Calculated properties

| Formula | Theory | Minimum Ir-Ir distance [Å] |
|---|---|---|
| Σ3 (771)/(113)[11̄0] asymmetric tilt grain boundary in fcc Ir | r²SCAN | 2.60 |